Computed values

GGA-PBEsol run on cubic HfRuNi4 [F-43m] finished: formation energy from the elements = -0.3 eV/atom
QSGW run on rhombohedral La2AlInO6 [R-3] finished: energy at which optical absorption first reaches 10 per micrometre = 7.441 eV, spectral reflectance at 589 nm = 10.31 %, refractive index n (λ = 589 nm) = 1.946, optical extinction coefficient at a wavelength of 589 nm = 0.000, refractive index n (λ = 193 nm) = 2.306, optical extinction coefficient at a wavelength of 193 nm = 0.000
GGA-PBEsol run on LuCoGa5 [P4/mmm], +0.8% uniaxial strain along [110] finished: mean density of states in a window of roughly ±0.2 eV centred on EF = 0.276 states/eV per atom, E_strained − E_unstrained = 0.361 meV atom⁻¹, uniaxial normal stress (compression negative) = 1.026 GPa
GGA-PBEsol run on TiNi2Pt [P4/mmm] (remark: without LO-TO splitting) finished: maximum zone-center phonon frequency (no LO-TO splitting) = 245 cm^-1